First-principles data

## KLuS2 in R-3m
PBE results
bulk modulus: 46 GPa

## Cu2Co3Ni3 in P-4m2
PET-OMat-S (machine-learned potential) results
bulk modulus: 185 GPa

## Mg2PBr in P-6m2
PBEsol results
bulk modulus: 47 GPa

## anatase TiO2
SevenNet-0 (machine-learned potential) results
bulk modulus: 177 GPa
experiment: bulk modulus 179 GPa (anatase, isothermal, high-pressure compression)

## InScN2 in Cm
PET-OMat-S (machine-learned potential) results
bulk modulus: 126 GPa

## antiperovskite Sc3InN
PBE results
bulk modulus: 106 GPa

## Ba2RuSnO6 in P4/mmm
MACE-MPA-0 (machine-learned potential) results
bulk modulus: 137 GPa

## BaSrSnTiO6 in Pmm2
SevenNet-l3i5 (machine-learned potential) results
bulk modulus: 133 GPa

## HgO in P3121
MACE-MPA-0 (machine-learned potential) results
bulk modulus: 28 GPa
experiment: HgO (Pnma): bulk modulus 44 GPa

## WCoNi2Si8 in P4mm
PET-OMat-S (machine-learned potential) results
bulk modulus: 165 GPa

## InH2F in P4/mmm
PBE results
bulk modulus: 54 GPa

## RbCOF3 in P21/c
PBEsol results
bulk modulus: 15 GPa

## LaVO2S in P4/mmm
SevenNet-l3i5 (machine-learned potential) results
bulk modulus: 154 GPa

## Co2Ag3Cu11 in P3m1
EAM (force field) results
bulk modulus: 122 GPa

## ordered Sn0.5Ge0.5Te2 in P-3m1
LDA results
bulk modulus: 57 GPa

## CaTiMn4Si4 in C2/m
PET-OMat-S (machine-learned potential) results
bulk modulus: 129 GPa

## TaNbP2 in Imm2
PET-MAD-S 1.6 (machine-learned potential) results
bulk modulus: 170 GPa

## Tl2FBr in P4/mmm
SevenNet-0 (machine-learned potential) results
bulk modulus: 20 GPa

## InAlO3 in R32
PBEsol results
bulk modulus: 201 GPa

## PbZnSSe in P4/mmm
PET-OMat-S (machine-learned potential) results
bulk modulus: 53 GPa

## SrMn2O4 in C2/c
PET-OMat-S (machine-learned potential) results
bulk modulus: 99 GPa

## NbMoN2 in P-3m1
PET-MAD-S 1.6 (machine-learned potential) results
bulk modulus: 266 GPa

## Al3P2As in P3m1
LDA results
bulk modulus: 84 GPa

## HfSSe in P-3m1
PET-OMat-S+D3(BJ) (machine-learned potential) results
bulk modulus: 41 GPa

## Th2Pd in I4/mcm
PBEsol results
bulk modulus: 93 GPa

## SnSi5Ge6 in C2
GFN1-xTB (tight binding) results
bulk modulus: 76 GPa

## PtNi5 in C2/m
EAM (force field) results
bulk modulus: 202 GPa

## Ge5HfN8 in Pm
PET-MAD-S 1.6 (machine-learned potential) results
bulk modulus: 165 GPa

## wurtzite SiGe in P63mc
r²SCAN results
bulk modulus: 86 GPa

## ordered ZnS0.75Se0.25 in P3m1
Stillinger-Weber (force field) results
bulk modulus: 84 GPa

## HfV4N5 in I4/m
PET-OMat-S (machine-learned potential) results
bulk modulus: 253 GPa

## Pd3Au5 in I4/mmm
PET-OMat-S (machine-learned potential) results
bulk modulus: 148 GPa